Calculated properties

r2SCAN+rVV10 predicts that SnO2(110) (rutile, fluorinated, initial terminal F: 4.7 nm⁻², initial bridging F: 4.7 nm⁻², HF adsorbed: 1.6 nm⁻²) (surface area of 1.29 nm² per cell) (remark: sensitive to the slab's thickness) has a valence band maximum of the slab's upper half relative to vacuum of -9.95 eV and a conduction band minimum of the slab's upper half relative to vacuum of -7.77 eV.
harmonic transition-state theory on r2SCAN+rVV10//rev-vdW-DF2 predicts that the elementary step MoO(acac)* → O* + Mo(acac)* over Mo(321) (acac: acetylacetonate) (remark: the same calculation in rev-vdW-DF2 missed its lab check on barriers; the barrier may be far too high, as the path may not begin at the reactant's lowest pose) has a base-10 logarithm of the forward reaction rate constant in s⁻¹ at 200 °C of -0.2, a base-10 logarithm of the forward reaction rate constant in s⁻¹ at 300 °C of 2.0, a base-10 logarithm of the forward reaction rate constant in s⁻¹ at 400 °C of 3.6 and a log10 of the reverse reaction rate per site in s⁻¹ at unit coverages and 300 °C of 5.4.
rev-vdW-DF2 predicts that H loss from cyclo[CH2CH2CH2CH2CH2CH2]* to the surface, giving cyclo[CH2CH2CH2CH2CH2CH]* + H*, on Co(0001) (remark: not checked against measurements) has a reaction energy at infinite separation of the adsorbed species of 0.25 eV.
rev-vdW-DF2 predicts that SiF4 adsorbed on W(110), with half a layer of O in threefold hollows (2×1) (coverage 0.88 per nm², intact) (remark: not checked against measurements) has an adsorption energy, defined as E(adsorbate/surface) − E(surface) − E(free adsorbate) of -0.26 eV.
rev-vdW-DF2//r2SCAN+rVV10 predicts that H2 on the fluorinated (001) surface of monoclinic HfO2 carrying 7.6 bridging F atoms per nm² (0.95 intact molecules per nm²) (remark: not checked against measurements; one of several forms of this termination; the surface is metastable, as it has a lower form) has an adsorption energy, defined as E(adsorbate/surface) − E(surface) − E(free adsorbate) of -0.16 eV.
CCSD(T)//ωB97X-D3(BJ) gives the reaction ClOF(g) + e⁻ → ClF⁺(g) + O(g) + 2e⁻ (remark: not checked against measurements) a thermodynamic energy threshold E_thr at 0 K of 14.20 eV.
ωB97M-V//ωB97X-D3(BJ) predicts that the gas-phase dissociation AlH2(SiMe3)⁻ → AlH2⁻ + SiMe3 (remark: not checked against measurements) has a ΔE_diss(0 K) of 2.43 eV.
LAK on r2SCAN geometries gives a Ga atom (bonded to 4 O; 3.05 Å from the defect) at an O vacancy holding two H (charge 0; as two H on metals; the missing O was bonded to 2 In, 1 Ga and 1 Zn; nearest metals Zn at 1.9 Å, Ga at 2.1 Å, In at 2.5 Å, In at 3.1 Å and In at 3.6 Å) in amorphous In-Ga-Zn oxide (In:Ga:Zn = 3:2:1) (remark: such values missed their lab check; a learned potential made the glass; the sign means little, as η is near 1) a ⁷¹Ga quadrupolar coupling constant C_Q of -16.7 MHz.